Simulation summary

| Formula | Space group | Case | Method | Remark | Result |
|---|---|---|---|---|---|
| Ti$_2$NbBi intermetallic | P4/mmm | - | DFT-HSE06 | - | bulk modulus 133 GPa |
| Y$_4$GeO$_8$ | C2/m | - | MACE-MPA-0 (machine-learned potential) | - | min. optical phonon freq. at Γ (imag. as negative) -198.6 cm^-1 |
| lithium calcium antimonide (Li$_4$CaSb$_2$) | R$\bar{3}$m | - | r2SCANh | - | calculated E$_g$ 1.5 eV |
| Ta$_6$CuSn intermetallic | Pm$\bar{3}$ | - | DFT-r2SCAN | doubtful: the average over energy may be far from the value at the Fermi level itself, and can even change the other way | density of electronic states g(E) within roughly 0.2 eV on either side of the Fermi level 1.274 states/eV per atom |
| cesium rubidium aluminum fluoride (Cs$_2$RbAlF$_6$) | Fm$\bar{3}$m | - | DFT-PBEsol | without LO-TO splitting | highest-frequency Γ mode without LO–TO splitting 547 cm^-1 |
| PbSn | Pmma | - | DFT-PBEsol | - | V/N 38 Å³ per atom |
| Hf2ZrC2 | R-3m | - | PET-OMAD-S (machine-learned potential) | without LO-TO splitting | highest-frequency Γ mode without LO–TO splitting 584 cm^-1 |
| AuAgCl6 | P312 | +2.25% shear strain between [0001] and [1-100] | GLLB-SC | - | calculated E$_g$ 0.5 eV |